Calculated properties

compound & system & functional & remark & result \\
\hline
bare Au(111) surface & ordered monolayer of the thiol C6HF5S (R-SH → RS* + ½ H2, R = pentafluorophenyl), 1-molecule cell, 2.75 molecules/nm² & BEEF-vdW on rev-vdW-DF2 geometries & not checked against measurements; without the metal adatoms that real thiolates bind; without the herringbone reconstruction & reaction energy per molecule (from the uncoated surface and the gas, negative if favourable) -0.31 eV \\
bare Mo(110) & ordered monolayer of the phosphonic acid C6H7O3P (R-PO(OH)2 → RPO3H* + ½ H2, R = phenyl), 4.77 molecules per nm², 2 per cell & optB88-vdW on rev-vdW-DF2 geometries & not checked against measurements & reaction energy per molecule (from the uncoated surface and the gas, negative if favourable) -3.47 eV \\
bare Cu(100) surface & ordered monolayer of the phosphonic acid C10H6F17O3P (R-PO(OH)2 → RPO3* + H2, R = 1H,1H,2H,2H-perfluorodecyl), 1-molecule cell, 2.25 molecules/nm² & rev-vdW-DF2 & not checked against measurements & reaction energy per molecule (from the uncoated surface and the gas, negative if favourable) -1.85 eV; reaction energy per area (from the uncoated surface and the gas, negative if favourable) -4.2 eV/nm²; work function of the uncoated surface 4.81 eV \\
bare W(110) surface & ordered monolayer of the thiol C11H22S (R-SH → RS* + ½ H2, R = undec-10-enyl), 1-molecule cell, 4.72 molecules/nm² & optB88-vdW on rev-vdW-DF2 geometries & not checked against measurements & reaction energy per molecule (from the uncoated surface and the gas, negative if favourable) -3.50 eV \\
pristine (0001) face of the α polymorph of Al$_{2}$O$_{3}$ & ordered monolayer of the alcohol C12H26O (R-OH → RO* + H*, R = dodecyl, H* on a surface anion), 1-molecule cell, 5.11 molecules/nm² & rev-vdW-DF2 & not checked against measurements & reaction energy per molecule (from the uncoated surface and the gas, negative if favourable) -2.52 eV; reaction energy per area (from the uncoated surface and the gas, negative if favourable) -12.9 eV/nm² \\
unmodified HfO$_{2}$($\bar{1}$11) in the monoclinic phase & ordered monolayer of the amine C4H11N (R-NH2 → RNH2*, R = butyl), 2-molecule cell, 4.58 molecules/nm² & BEEF-vdW on rev-vdW-DF2 geometries & not checked against measurements & reaction energy per molecule (from the uncoated surface and the gas, negative if favourable) -0.97 eV \\
bare Ru(0001) surface & ordered monolayer of the alkyne C14H26 (R-C≡CH → RCC* + ½ H2, R = dodecyl), 2-molecule cell, 4.54 molecules/nm² & r²SCAN+rVV10 on rev-vdW-DF2 geometries & not checked against measurements & reaction energy per molecule (from the uncoated surface and the gas, negative if favourable) -3.62 eV; work function of the uncoated surface 5.16 eV \\
hydroxylated α-quartz SiO$_{2}$(0001) (9.7 geminal silanols/nm²) & ordered monolayer of the aminosilane C14H16F17NSi (O-H* + R-SiMe2(NMe2) → O-SiMe2R* + HNMe2, R = 1H,1H,2H,2H-perfluorodecyl), 2-molecule cell, 2.44 molecules/nm² & optB88-vdW on rev-vdW-DF2 geometries & not checked against measurements & reaction energy per molecule (from the uncoated surface and the gas, negative if favourable) -1.61 eV \\
adsorbate-free anatase TiO$_{2}$(101) & ordered monolayer of the sulfonic acid C12H26O3S (R-SO3H → RSO3* + H*, R = dodecyl, H* on a surface anion), 1-molecule cell, 2.58 molecules/nm² & rev-vdW-DF2 & not checked against measurements & reaction energy per molecule (from the uncoated surface and the gas, negative if favourable) -2.75 eV; reaction energy per area (from the uncoated surface and the gas, negative if favourable) -7.1 eV/nm² \\
uncoated TiN(100) substrate & ordered monolayer of the phosphonic acid C11H25O3P (R-PO(OH)2 → RPO3H* + ½ H2, R = undecyl), 1-molecule cell, 3.74 molecules/nm² & optB88-vdW on rev-vdW-DF2 geometries & not checked against measurements & reaction energy per molecule (from the uncoated surface and the gas, negative if favourable) -4.45 eV \\